DFT results

crystal & functional & reactant V-Br distance to the leaving group [Å] & total Wiberg-Mayer bond order to the leaving ligand & relaxed force constant of the bond that breaks [N/m] & net charge on the dissociating ligand in the undissociated reactant from Bader analysis [e] & De (frozen fragment geometries) [kJ mol⁻¹] \\
\hline
gas-phase reaction VBr2 → VBr + Br & PBE0-D3(BJ) & 2.338 & 0.84 & 189 & -0.64 & 408 \\